formula	symmetry	system	functional	remark	compression modulus [GPa]	lab value
AgCuCl6	P312	-	PET-MAD-S 1.6 (machine-learned potential)	-	38	-
tetragonal Y$_4$Rh$_3$Pt	P4/mmm	-	PET-MAD-S 1.6 (machine-learned potential)	-	101	-
YNi4SnAl2	R-3m	-	DFT-PBEsol	-	105	-
Hf5ZrS3	R3	-	MACE-MPA-0 (machine-learned potential)	-	138	-
trigonal Fe$_6$O	P$\bar{3}$1m	-	PET-OMat-S (machine-learned potential)	doubtful: the cell is unstable against strain in DFT	69	-
fcc Ar	Fm-3m	-	rVV10	-	5	bulk modulus = 2.7 GPa (fcc)
cubic RhIn$_2$	Fm$\bar{3}$m	-	DFT (r2SCAN)	-	107	-
hexagonal ScCuPb	P6$_3$mc	-	DFT-PBEsol	-	86	-
wurtzite-stannite Cu$_2$FeSiSe$_4$	-	-	MACE-MPA-0 (machine-learned potential)	not the ground state	60	-
Rb2Pb3Te5	C2/m	on the lattice of Rb2Ge3Te5	DFT (r2SCAN)	-	28	-
Fe2Pt3Cu2	C2/m	-	MACE-MPA-0 (machine-learned potential)	-	188	-
monoclinic Pd$_6$Au$_5$Ag	P2/m	-	MACE-MPA-0 (machine-learned potential)	-	133	-
hexagonal LaNbB$_4$	P6/mmm	-	PET-OMat-S (machine-learned potential)	-	212	-
rhombohedral Ba$_2$PdSe	R$\bar{3}$m	-	DFT (r2SCAN)	-	34	-
rhombohedral Zn$_2$SbNi$_3$O$_8$	R$\bar{3}$m	-	PET-OMat-S (machine-learned potential)	not the ground state	148	-
rhombohedral Ca$_3$SeO$_6$	R$\bar{3}$	-	SevenNet-l3i5 (machine-learned potential)	-	106	-